Relaxed structures from a DFT study of CH2CC adsorbed on Al-terminated Ni2Al3(10-11)

They can include metastable forms and reference structures, such as a clean host or a free molecule. Learned potentials proposed many of the starting structures, and made any amorphous part.

A slab (Al60C3H2Ni30), relaxed in rev-vdW-DF2 with the first 50 atoms held:
95
Lattice="11.7163 0 0 -5.5533 10.3166 0 0 0 25" pbc="T T F"
Al 5.361 1.13 6
Al 1.908 3.193 6
Al -1.546 5.256 6
Al 6.716 7.32 6
Al 3.262 9.383 6
Al 2.685 0.572 6.107
Al 8.154 1.882 6.054
Al -0.769 2.635 6.107
Al 4.7 3.946 6.054
Al 7.493 4.698 6.107
Al 1.246 6.009 6.054
Al 4.039 6.762 6.107
Al -2.208 8.072 6.054
Al 0.585 8.825 6.107
Al 6.055 10.136 6.054
Ni 9.837 0.777 7.418
Ni 6.383 2.841 7.418
Ni 2.929 4.904 7.418
Ni -0.524 6.967 7.418
Ni -3.978 9.031 7.418
Ni 7.162 0.221 7.528
Ni 3.708 2.284 7.528
Ni 0.254 4.348 7.528
Ni -3.2 6.411 7.528
Ni 5.063 8.474 7.528
Al 2.598 0.427 8.839
Al -0.856 2.49 8.839
Al 7.407 4.553 8.839
Al 3.953 6.617 8.839
Al 0.499 8.68 8.839
Al 5.391 1.179 8.892
Al 8.184 1.932 8.946
Al 1.937 3.243 8.892
Al 4.73 3.995 8.946
Al -1.517 5.306 8.892
Al 1.276 6.059 8.946
Al 6.746 7.369 8.892
Al -2.178 8.122 8.946
Al 3.292 9.433 8.892
Al 6.085 10.185 8.946
Ni 7.074 0.074 10.257
Ni 3.62 2.138 10.257
Ni 0.166 4.201 10.257
Ni -3.287 6.264 10.257
Ni 4.975 8.328 10.257
Ni 0.945 1.582 10.366
Ni 9.207 3.645 10.366
Ni 5.753 5.708 10.366
Ni 2.299 7.771 10.366
Ni -1.155 9.835 10.366
Al 8.092 1.806 11.648
Al 1.207 5.911 11.639
Al -2.262 7.971 11.617
Al 6 10.055 11.636
Al 2.612 0.451 11.712
Al -0.844 2.517 11.712
Al 4.634 3.837 11.704
Al 7.415 4.558 11.705
Al 3.951 6.625 11.685
Al 0.515 8.692 11.684
Al 5.413 1.208 11.815
Al 1.956 3.277 11.824
Al -1.492 5.342 11.763
Al 6.764 7.405 11.756
Al 3.317 9.479 11.759
Ni -1.265 9.615 13.114
Ni 0.833 1.399 13.202
Ni 9.123 3.468 13.19
Ni 5.659 5.559 13.155
Ni -0.457 7.038 13.231
Ni 2.183 7.628 13.16
Ni -3.951 9.068 13.243
Ni 9.869 0.87 13.253
Ni 6.408 2.95 13.308
Ni 3.006 4.989 13.256
Al 7.993 1.675 14.438
Al 1.157 5.803 14.421
Al 4.06 6.875 14.421
Al -2.357 7.757 14.38
Al 0.567 8.887 14.45
Al 5.859 9.848 14.399
Al 2.649 0.451 14.454
Al -0.724 2.645 14.497
Al 7.58 4.782 14.452
Al -1.457 5.199 14.466
Al 6.697 7.292 14.478
Al 3.183 9.416 14.459
Al 5.335 1.113 14.556
Al 1.905 3.188 14.614
Al 4.705 3.954 14.678
C 3.694 1.682 15.528
C 3.285 2.891 16.063
C 4.166 3.842 16.687
H 3.741 4.782 17.055
H 4.979 3.435 17.304

A slab (Al60C3H2Ni30), relaxed in rev-vdW-DF2 with the first 50 atoms held:
95
Lattice="11.7163 0 0 -5.5533 10.3166 0 0 0 25" pbc="T T F"
Al 5.361 1.13 6
Al 1.908 3.193 6
Al -1.546 5.256 6
Al 6.716 7.32 6
Al 3.262 9.383 6
Al 2.685 0.572 6.107
Al 8.154 1.882 6.054
Al -0.769 2.635 6.107
Al 4.7 3.946 6.054
Al 7.493 4.698 6.107
Al 1.246 6.009 6.054
Al 4.039 6.762 6.107
Al -2.208 8.072 6.054
Al 0.585 8.825 6.107
Al 6.055 10.136 6.054
Ni 9.837 0.777 7.418
Ni 6.383 2.841 7.418
Ni 2.929 4.904 7.418
Ni -0.524 6.967 7.418
Ni -3.978 9.031 7.418
Ni 7.162 0.221 7.528
Ni 3.708 2.284 7.528
Ni 0.254 4.348 7.528
Ni -3.2 6.411 7.528
Ni 5.063 8.474 7.528
Al 2.598 0.427 8.839
Al -0.856 2.49 8.839
Al 7.407 4.553 8.839
Al 3.953 6.617 8.839
Al 0.499 8.68 8.839
Al 5.391 1.179 8.892
Al 8.184 1.932 8.946
Al 1.937 3.243 8.892
Al 4.73 3.995 8.946
Al -1.517 5.306 8.892
Al 1.276 6.059 8.946
Al 6.746 7.369 8.892
Al -2.178 8.122 8.946
Al 3.292 9.433 8.892
Al 6.085 10.185 8.946
Ni 7.074 0.074 10.257
Ni 3.62 2.138 10.257
Ni 0.166 4.201 10.257
Ni -3.287 6.264 10.257
Ni 4.975 8.328 10.257
Ni 0.945 1.582 10.366
Ni 9.207 3.645 10.366
Ni 5.753 5.708 10.366
Ni 2.299 7.771 10.366
Ni -1.155 9.835 10.366
Al 8.111 1.804 11.644
Al 4.645 3.861 11.64
Al 1.198 5.92 11.64
Al -2.256 7.997 11.644
Al 2.616 0.443 11.706
Al -0.85 2.514 11.706
Al 7.417 4.567 11.706
Al 6.798 7.413 11.737
Al 0.506 8.696 11.706
Al 3.306 9.5 11.737
Al 5.995 10.035 11.705
Al 5.416 1.217 11.775
Al 1.959 3.28 11.766
Al -1.495 5.346 11.775
Al 3.994 6.685 11.771
Ni 9.927 0.869 13.25
Ni 0.85 1.423 13.187
Ni 9.077 3.482 13.206
Ni 5.625 5.514 13.174
Ni 2.19 7.567 13.174
Ni -3.94 9.153 13.249
Ni -1.236 9.643 13.206
Ni 6.466 2.902 13.279
Ni 2.967 4.967 13.28
Ni -0.509 7.069 13.279
Al 8.043 1.539 14.417
Al 4.561 3.65 14.418
Al 1.052 5.746 14.418
Al 6.522 7.423 14.377
Al -2.457 7.812 14.418
Al 3.445 9.261 14.377
Al 2.752 0.625 14.463
Al 5.389 1.09 14.48
Al -0.754 2.72 14.463
Al 1.894 3.17 14.479
Al 7.496 4.833 14.455
Al -1.595 5.262 14.48
Al 0.703 8.891 14.455
Al 3.98 6.663 14.636
Al 6.06 10.143 14.739
C 4.921 8.237 15.384
C 5.48 9.168 16.37
C 5.485 9.164 17.713
H 5.006 8.357 18.282
H 5.964 9.961 18.286

A slab (Al60C3H2Ni30), relaxed in rev-vdW-DF2 with the first 50 atoms held:
95
Lattice="11.7163 0 0 -5.5533 10.3166 0 0 0 25" pbc="T T F"
Al 5.361 1.13 6
Al 1.908 3.193 6
Al -1.546 5.256 6
Al 6.716 7.32 6
Al 3.262 9.383 6
Al 2.685 0.572 6.107
Al 8.154 1.882 6.054
Al -0.769 2.635 6.107
Al 4.7 3.946 6.054
Al 7.493 4.698 6.107
Al 1.246 6.009 6.054
Al 4.039 6.762 6.107
Al -2.208 8.072 6.054
Al 0.585 8.825 6.107
Al 6.055 10.136 6.054
Ni 9.837 0.777 7.418
Ni 6.383 2.841 7.418
Ni 2.929 4.904 7.418
Ni -0.524 6.967 7.418
Ni -3.978 9.031 7.418
Ni 7.162 0.221 7.528
Ni 3.708 2.284 7.528
Ni 0.254 4.348 7.528
Ni -3.2 6.411 7.528
Ni 5.063 8.474 7.528
Al 2.598 0.427 8.839
Al -0.856 2.49 8.839
Al 7.407 4.553 8.839
Al 3.953 6.617 8.839
Al 0.499 8.68 8.839
Al 5.391 1.179 8.892
Al 8.184 1.932 8.946
Al 1.937 3.243 8.892
Al 4.73 3.995 8.946
Al -1.517 5.306 8.892
Al 1.276 6.059 8.946
Al 6.746 7.369 8.892
Al -2.178 8.122 8.946
Al 3.292 9.433 8.892
Al 6.085 10.185 8.946
Ni 7.074 0.074 10.257
Ni 3.62 2.138 10.257
Ni 0.166 4.201 10.257
Ni -3.287 6.264 10.257
Ni 4.975 8.328 10.257
Ni 0.945 1.582 10.366
Ni 9.207 3.645 10.366
Ni 5.753 5.708 10.366
Ni 2.299 7.771 10.366
Ni -1.155 9.835 10.366
Al 8.108 1.794 11.625
Al 1.2 5.915 11.646
Al -2.265 7.991 11.636
Al 6.008 10.051 11.633
Al -0.848 2.501 11.689
Al 4.637 3.85 11.687
Al 7.42 4.581 11.685
Al 3.954 6.625 11.708
Al 0.508 8.699 11.71
Al 2.63 0.481 11.761
Al 5.432 1.223 11.755
Al 1.954 3.279 11.814
Al -1.494 5.347 11.765
Al 6.763 7.406 11.761
Al 3.315 9.466 11.763
Ni 9.108 3.466 13.14
Ni 9.854 0.857 13.249
Ni 0.837 1.397 13.19
Ni 6.463 2.952 13.183
Ni 5.657 5.546 13.19
Ni -0.469 7.033 13.249
Ni 2.179 7.602 13.182
Ni -1.287 9.641 13.206
Ni 2.988 4.977 13.3
Ni -3.947 9.087 13.252
Al 5.347 1.143 14.428
Al 7.975 1.679 14.418
Al -0.752 2.66 14.427
Al 7.563 4.744 14.447
Al 1.124 5.774 14.438
Al -2.361 7.763 14.411
Al 5.849 9.848 14.391
Al -1.493 5.186 14.47
Al 4.066 6.86 14.46
Al 6.706 7.293 14.476
Al 0.578 8.877 14.472
Al 3.185 9.399 14.47
Al 2.625 0.443 14.619
Al 1.926 3.166 14.597
Al 4.689 3.844 14.58
C 4.046 2.217 15.46
C 2.85 1.795 16.062
C 1.947 2.67 16.715
H 0.993 2.292 17.091
H 2.356 3.537 17.252

A slab (Al60C3H2Ni30), relaxed in rev-vdW-DF2 with the first 50 atoms held:
95
Lattice="11.7163 0 0 -5.5533 10.3166 0 0 0 25" pbc="T T F"
Al 5.361 1.13 6
Al 1.908 3.193 6
Al -1.546 5.256 6
Al 6.716 7.32 6
Al 3.262 9.383 6
Al 2.685 0.572 6.107
Al 8.154 1.882 6.054
Al -0.769 2.635 6.107
Al 4.7 3.946 6.054
Al 7.493 4.698 6.107
Al 1.246 6.009 6.054
Al 4.039 6.762 6.107
Al -2.208 8.072 6.054
Al 0.585 8.825 6.107
Al 6.055 10.136 6.054
Ni 9.837 0.777 7.418
Ni 6.383 2.841 7.418
Ni 2.929 4.904 7.418
Ni -0.524 6.967 7.418
Ni -3.978 9.031 7.418
Ni 7.162 0.221 7.528
Ni 3.708 2.284 7.528
Ni 0.254 4.348 7.528
Ni -3.2 6.411 7.528
Ni 5.063 8.474 7.528
Al 2.598 0.427 8.839
Al -0.856 2.49 8.839
Al 7.407 4.553 8.839
Al 3.953 6.617 8.839
Al 0.499 8.68 8.839
Al 5.391 1.179 8.892
Al 8.184 1.932 8.946
Al 1.937 3.243 8.892
Al 4.73 3.995 8.946
Al -1.517 5.306 8.892
Al 1.276 6.059 8.946
Al 6.746 7.369 8.892
Al -2.178 8.122 8.946
Al 3.292 9.433 8.892
Al 6.085 10.185 8.946
Ni 7.074 0.074 10.257
Ni 3.62 2.138 10.257
Ni 0.166 4.201 10.257
Ni -3.287 6.264 10.257
Ni 4.975 8.328 10.257
Ni 0.945 1.582 10.366
Ni 9.207 3.645 10.366
Ni 5.753 5.708 10.366
Ni 2.299 7.771 10.366
Ni -1.155 9.835 10.366
Al 8.105 1.8 11.65
Al 4.65 3.861 11.627
Al 1.195 5.925 11.628
Al -2.257 7.99 11.65
Al 2.612 0.425 11.701
Al -0.863 2.501 11.701
Al 7.421 4.581 11.718
Al 3.981 6.663 11.741
Al 6.786 7.425 11.738
Al 0.516 8.706 11.718
Al 3.321 9.494 11.738
Al 5.995 10.036 11.698
Al 5.411 1.221 11.768
Al 1.96 3.28 11.757
Al -1.49 5.344 11.767
Ni 0.871 1.458 13.117
Ni 9.079 3.477 13.203
Ni 2.946 4.932 13.242
Ni 5.617 5.523 13.195
Ni 2.202 7.564 13.195
Ni -1.242 9.642 13.203
Ni 9.939 0.825 13.324
Ni 6.459 2.91 13.272
Ni -0.499 7.066 13.272
Ni -3.985 9.143 13.324
Al 2.788 0.675 14.433
Al 8.046 1.594 14.436
Al -0.728 2.774 14.433
Al 4.527 3.602 14.386
Al 1.027 5.695 14.388
Al 6.608 7.352 14.408
Al -2.41 7.839 14.436
Al 3.343 9.303 14.41
Al 5.428 1.069 14.473
Al 1.885 3.159 14.492
Al 7.482 4.787 14.491
Al -1.63 5.286 14.473
Al 3.923 6.567 14.542
Al 0.67 8.856 14.492
Al 6.14 10.278 14.707
C 4.683 7.843 15.784
C 5.235 8.775 16.44
C 5.937 9.944 16.77
H 10.898 0.413 17.259
H -4.809 9.789 17.26

A slab (Al60C3H2Ni30), relaxed in rev-vdW-DF2 with the first 50 atoms held:
95
Lattice="11.7163 0 0 -5.5533 10.3166 0 0 0 25" pbc="T T F"
Al 5.361 1.13 6
Al 1.908 3.193 6
Al -1.546 5.256 6
Al 6.716 7.32 6
Al 3.262 9.383 6
Al 2.685 0.572 6.107
Al 8.154 1.882 6.054
Al -0.769 2.635 6.107
Al 4.7 3.946 6.054
Al 7.493 4.698 6.107
Al 1.246 6.009 6.054
Al 4.039 6.762 6.107
Al -2.208 8.072 6.054
Al 0.585 8.825 6.107
Al 6.055 10.136 6.054
Ni 9.837 0.777 7.418
Ni 6.383 2.841 7.418
Ni 2.929 4.904 7.418
Ni -0.524 6.967 7.418
Ni -3.978 9.031 7.418
Ni 7.162 0.221 7.528
Ni 3.708 2.284 7.528
Ni 0.254 4.348 7.528
Ni -3.2 6.411 7.528
Ni 5.063 8.474 7.528
Al 2.598 0.427 8.839
Al -0.856 2.49 8.839
Al 7.407 4.553 8.839
Al 3.953 6.617 8.839
Al 0.499 8.68 8.839
Al 5.391 1.179 8.892
Al 8.184 1.932 8.946
Al 1.937 3.243 8.892
Al 4.73 3.995 8.946
Al -1.517 5.306 8.892
Al 1.276 6.059 8.946
Al 6.746 7.369 8.892
Al -2.178 8.122 8.946
Al 3.292 9.433 8.892
Al 6.085 10.185 8.946
Ni 7.074 0.074 10.257
Ni 3.62 2.138 10.257
Ni 0.166 4.201 10.257
Ni -3.287 6.264 10.257
Ni 4.975 8.328 10.257
Ni 0.945 1.582 10.366
Ni 9.207 3.645 10.366
Ni 5.753 5.708 10.366
Ni 2.299 7.771 10.366
Ni -1.155 9.835 10.366
Al 8.088 1.819 11.62
Al 1.226 5.918 11.635
Al 6 10.06 11.64
Al 2.615 0.462 11.715
Al 5.425 1.21 11.735
Al -0.851 2.513 11.696
Al 4.643 3.849 11.687
Al -2.26 7.98 11.66
Al 0.517 8.687 11.695
Al 1.952 3.282 11.767
Al 7.44 4.611 11.772
Al -1.463 5.346 11.751
Al 3.983 6.663 11.769
Al 6.763 7.423 11.768
Al 3.302 9.494 11.758
Ni 9.888 0.889 13.226
Ni 0.825 1.402 13.194
Ni 6.399 2.888 13.197
Ni 9.079 3.453 13.225
Ni 5.662 5.52 13.179
Ni -0.458 7.052 13.25
Ni 2.186 7.574 13.228
Ni -1.25 9.661 13.157
Ni 2.986 4.944 13.273
Ni -3.913 9.141 13.267
Al 5.316 1.124 14.415
Al 7.945 1.538 14.356
Al -0.717 2.776 14.438
Al -1.718 5.336 14.431
Al 1.028 5.654 14.381
Al 0.658 8.931 14.44
Al 5.889 9.896 14.421
Al 2.722 0.628 14.493
Al 1.927 3.144 14.46
Al 6.914 7.352 14.482
Al -2.247 7.935 14.496
Al 3.32 9.347 14.459
Al 4.576 3.691 14.62
Al 3.943 6.739 14.604
Al 7.448 4.508 14.667
C 5.662 6.162 15.351
C 6 4.925 15.973
C 5.08 4.127 16.682
H 4.203 4.604 17.144
H 5.417 3.2 17.157
